First-principles data

| formula | symmetry | functional | imaginary dielectric function ε_2 (interband only) at 3 eV | imaginary dielectric function ε_2 (interband only) at 5 eV |
|---|---|---|---|---|
| BaRuRhP₂ | I4̄m2 | r2SCAN meta-GGA | 11 | 7.7 |